Simulation summary

r2SCAN gives a (114)-oriented tetragonal AgAl$_3$As$_2$Se$_2$ surface (space group P$\bar{4}$m2) (AgAl$_3$As$_2$Se$_2$-terminated, with AgAl$_3$As$_2$Se$_2$ beneath, from the bulk band edges) a VBM depth below vacuum of 5.47 eV.
HSE06 predicts that the (01-12) surface of Na2BaMg(PO4)2 (space group P-3) (ending in O over NaO, from the bulk band edges) has a VBM depth below vacuum of 7.76 eV.